Ru (#194), Ti_Ru-O_i pair, cell with 96 lattice sites, defect–defect distance 2.74 Å, 3 bridging host atoms, O 4-fold coordinated to Ru by RPBE on rescaled r²SCAN geometries (remark: not checked against measurements; may not be converged with the k-mesh) -> pair binding energy (positive when binding is favorable) 0.051 eV
NiSi (Pnma), O-O pair (O off-centre on a vacant Ni site), MnP type structure, 96-site supercell, 2.80 Å apart, on lattice sites 3.34 Å apart, sharing 1 host neighbour, each O beside 3 Si by PBEsol on rescaled r²SCAN geometries (remark: not checked against measurements; may include binding to the vacancy beside O) -> pair binding energy (positive when binding is favorable) -0.414 eV
Rh (#225), interstitial N-N pair, 108-site supercell, N–N distance 4.66 Å, no shared host neighbors, each N coordinated by 6 Rh by DFT (r2SCAN) (remark: not checked against measurements) -> pair binding energy (positive when binding is favorable) -0.019 eV
Ir (#225), C-F pair, with C interstitial and F substituting off-center for Ir,, pair at 1.36 Å in a cell of 108 lattice sites, bridged by 4 host atoms, 4 Ir in the first shell of C, 12 in that of F by PBEsol on rescaled r²SCAN geometries (remark: not checked against measurements; may include binding to the vacancy beside F; the interaction reaches far, so further shells and periodic images may matter) -> pair binding energy (positive when binding is favorable) 1.472 eV
Cu (#225), pair of substitutional Al and W atoms on the Cu sublattice, 108-site cell, d_pair = 4.42 Å, site-to-site distance 4.37 Å, 2 host neighbors in common by PBEsol on rescaled r²SCAN geometries (remark: the same calculation in r2SCAN missed its lab check on indium's pairs in Cu and Ag) -> pair binding energy (positive when binding is favorable) 0.041 eV
one Br atom on free-standing graphene with a divacancy by RPBE-D3(0) on r²SCAN+rVV10 geometries (remark: barely checked against measurements) -> energy released on binding the free atom at its most stable site 0.96 eV, adsorption energy vs ½ Br₂ at the lowest-energy site 0.16 eV, deepest-site energy with respect to the adsorbed atom on the undefected layer -0.16 eV
one F atom on free-standing graphene with a divacancy by HSE06-D3(BJ) on r²SCAN+rVV10 geometries (remark: barely checked against measurements) -> energy released on binding the free atom at its most stable site 2.45 eV, adsorption energy vs ½ F₂ at the lowest-energy site -1.69 eV, deepest-site energy with respect to the adsorbed atom on the undefected layer -1.21 eV
Al (Fm-3m), Mn-F pair (Mn on Al's site and F off-centre on a vacant Al site), 108-site supercell, 3.41 Å apart, on lattice sites 3.99 Å apart, sharing 2 host neighbours, F beside 3 Al by RPBE on rescaled r²SCAN geometries (remark: the same calculation in r2SCAN missed its lab check on indium's pairs in Cu and Ag; may include binding to the vacancy beside F; may not be converged with the k-mesh) -> pair binding energy (positive when binding is favorable) 0.061 eV